First-principles data

At the r2SCAN level, the (11-20) surface of millerite (NiS) (space group R3m) (9.4 Å film) shows a work function of 5.50 eV.

At the PBE level, a (110)-oriented surface of H4FeO2Cl2 (space group C2/m) (5.8 Å thick layer) shows a work function of 4.12 eV.

According to WC, a (001)-oriented surface of AgCa (space group Cmcm) (9.4 Å thick layer) has a work function of 3.17 eV.

According to r2SCAN, the (110) surface of MnCo3 (space group Pmmm) (4.0 Å film) (remark: doubtful: the cells may differ in a second way, such as a distortion that only some of them made, so their differences needn't come from the stated change) has a work function of 4.34 eV.

At the r2SCAN level, the (001) surface of WGeSi (space group Cmcm) (11.6 Å film) shows a work function of 4.40 eV.

According to PBEsol, the (10-11) surface of GeSb2Te4 (space group R-3m) (11.0 Å film) has a work function of 4.40 eV.

At the PBEsol level, a (100)-oriented surface of TiGeSi (space group C2/c) (6.4 Å thick layer) shows a work function of 4.32 eV.

When NiSi (Pnma) is measured, the work function is 4.82 eV. At the PBE level, the (100) surface of MnP-type NiSi (space group Pnma) (5.2 Å film) shows a work function of 4.92 eV.